Computed values

We ran PBEsol ΔSCF on r2SCAN+rVV10 geometries on a surface Ni atom (bonded to 4 Si, and to C and Zn of the adsorbate; 0.3 Å above the adsorbate-free surface's top heavy atom) beside intact adsorbed ZnMe2 on bare NiSi(010), in the setting Pnma, whose b is the shortest axis (coverage 0.89 per nm²) (remark: its lab check passed, but had no case like this; the thin slab distorts; the surface is metastable, as it has a lower form; its calibration, in a metal, may not carry over; at best metastable, as a reacted form is lower) and found that its core-level Ni 2p3/2 binding energy (from the Fermi level, calibrated to one measured line) is 852.85 eV.
We ran PBEsol ΔSCF on r2SCAN+rVV10 geometries on a surface Ni atom (bonded to 6 Al and 4 Ni, and to Cl of the adsorbate; 0.1 Å below the adsorbate-free surface's top heavy atom) beside reacted SiH3Cl (split into SiH3 (on Ni) and Cl (on Al and Ni)) on clean NiAl(110) surface (coverage 1.08 per nm²) (remark: its lab check passed, but had no case like this; other products may be lower) and found that its core-level Ni 2p3/2 binding energy (from the Fermi level, calibrated to one measured line) is 852.41 eV and its core-level Ni 2p3/2 binding-energy shift (relative to the substrate's own line) is -0.46 eV.